Computed values

Task: estimate the PBEsol result for CdSnTe2 in No. 123.
Answer: calculated band gap 0.00 eV